Computed values

When a surface Mo atom (bonded to 10 Mo, and to Cl and W of the adsorbate; 0.1 Å above the adsorbate-free surface's top heavy atom) beside the adsorbed product of the step WCl5 → WCl4* + Cl* on uncovered (110) face of molybdenum (at a coverage of 0.89/nm²) is calculated with RPBE ΔSCF on r2SCAN+rVV10 geometries (remark: its lab check passed, but had no case like this; the product may have lower forms), the core-level Mo 3d5/2 binding energy (from the Fermi level, calibrated to one measured line) is 227.84 eV and the core-level Mo 3d5/2 binding-energy shift (relative to the substrate's own line) is -0.06 eV.